Computed values

Task: estimate the DFT (r2SCAN) result for a hexagonal Mg2Au(11-21) slab (space group P6222, no. 180).
Answer: surface energy σ 0.76 J/m²

Task: estimate the r²SCAN+rVV10 result for a monoclinic TiNbS4(100) slab (space group C2/m, no. 12).
Answer: surface energy σ 0.20 J/m²

Task: estimate the DFT (r2SCAN) result for a cubic Ru2AlGe(331) slab (space group Fm-3m, no. 225).
Answer: surface energy σ 2.24 J/m²

Q: What does DFT (r2SCAN) give for a cubic Ba2HgGe(110) slab (space group Fm-3m, no. 225)?
A: The surface energy σ is 0.53 J/m².

Q: What does r²SCAN+rVV10 give for a triclinic In4Al15BAs20(102) slab (space group P1, no. 1)?
A: The surface energy σ is 0.81 J/m².

Q: What does DFT (r2SCAN) give for a tetragonal cadmium(II) selenide(110) slab (space group P42/mnm, no. 136) (remark: perhaps lowered by a distortion)?
A: The surface energy σ is 0.32 J/m².

Q: What does DFT (r2SCAN) give for a cubic VW3(211) slab (space group Pm-3n, no. 223)?
A: The surface energy σ is 3.46 J/m².

Q: What does DFT (r2SCAN) give for the (021) surface of CdZnAs4 (space group Cc)?
A: The surface energy σ is 0.50 J/m².

Q: What does DFT (r2SCAN) give for a cubic LiZn2Ge(210) slab (space group Fm-3m, no. 225) (remark: perhaps lowered by a distortion)?
A: The surface energy σ is 0.10 J/m².

Task: estimate the DFT (r2SCAN) result for a rhombohedral Hf4CN3(01-15) slab (space group R-3m, no. 166).
Answer: surface energy σ 1.99 J/m²

Task: estimate the DFT (r2SCAN) result for an orthorhombic SrInSn4(100) slab (space group Immm, no. 71).
Answer: surface energy σ 0.53 J/m²

Task: estimate the DFT (r2SCAN) result for the (061) surface of Pr5W10Si10C3 (space group Cmmm).
Answer: surface energy σ 1.94 J/m²

Q: What does DFT (PBEsol) give for a tetragonal tricobalt phosphide(102) slab (space group P4/nmm, no. 129)?
A: The surface energy σ is 2.51 J/m².

Task: estimate the r²SCAN+rVV10 result for a rhombohedral NaGaGeSi2As2(11-20) slab (space group R3m, no. 160).
Answer: surface energy σ 1.09 J/m²

Q: What does DFT (r2SCAN) give for a tetragonal RbBaYWO6(111) slab (space group P42/mmc, no. 131)?
A: The surface energy σ is 1.20 J/m².

Q: What does DFT (r2SCAN) give for a tetragonal Mg2HgCdS4(001) slab (space group I-42m, no. 121)?
A: The surface energy σ is 0.48 J/m².

Task: estimate the DFT (r2SCAN) result for a tetragonal Ta2NbRe2(110) slab (space group I4/mmm, no. 139).
Answer: surface energy σ 3.17 J/m²

Task: estimate the DFT (r2SCAN) result for an orthorhombic LuZrCdTl5(011) slab (space group Pmmm, no. 47).
Answer: surface energy σ 0.65 J/m²

Q: What does DFT (r2SCAN) give for a tetragonal Li3Pt2In3(111) slab (space group P-4m2, no. 115)?
A: The surface energy σ is 0.95 J/m².

Q: What does DFT (r2SCAN) give for a cubic Ac4Si3(321) slab (space group I-43d, no. 220)?
A: The surface energy σ is 0.91 J/m².

Task: estimate the DFT (r2SCAN) result for a rhombohedral Pb2SnGeTe4(01-18) slab (space group R3m, no. 160).
Answer: surface energy σ 0.21 J/m²

Q: What does DFT (r2SCAN) give for a trigonal HfTa8Pt8AuAl9(2-1-12) slab (space group P31m, no. 157) (remark: may be polar)?
A: The surface energy σ is 2.32 J/m².

Task: estimate the DFT (r2SCAN) result for the (001) surface of Ta3Re (space group Immm).
Answer: surface energy σ 2.99 J/m²

Task: estimate the r²SCAN+rVV10 result for a monoclinic CaCo2O4(201) slab (space group P21/m, no. 11) (spin-restricted).
Answer: surface energy σ 1.57 J/m²